DFT results

1. Co₂RhTi (P4/mmm), neutral antisite Ti on the Rh sublattice, supercell of 32 atoms: vdW-DF-cx density of states within about 0.4 eV of the Fermi level 1.261 states/eV per atom
2. Sn₂In₆Au₇ (R3), Ge replacing Sn (10-fold site), 1 in every 4 substituted: HSE06 density of states within about 0.4 eV of the Fermi level 0.297 states/eV per atom
3. W2TiVO8 (Pmm2): MS-PBEl density of states within about 0.4 eV of the Fermi level 0.334 states/eV per atom, spin polarisation near the Fermi level 44.51 %, largest spin moment on one atom 2.231 μB
4. Al₅RhZr (P4/mmm), neutral native Rh interstitial, supercell of 28 atoms: OFR2 density of states within about 0.4 eV of the Fermi level 0.300 states/eV per atom
5. Cu₆MgO₈ (Fm3̄m): r²SCAN density of states within about 0.4 eV of the Fermi level 0.438 states/eV per atom
6. Nb14PtSn (Cmmm), Zr substituting for Nb (site 6 of 6), 3.57% Zr: PBEsol density of states within about 0.4 eV of the Fermi level 0.997 states/eV per atom
7. Ta3NbW4 (Pmmm): HISS density of states within about 0.4 eV of the Fermi level 0.641 states/eV per atom
8. GaCu₆Au (P6̄m2), neutral Cu vacancy defect (site 2 of 2), supercell of 24 atoms: r2SCAN-L density of states within about 0.4 eV of the Fermi level 0.286 states/eV per atom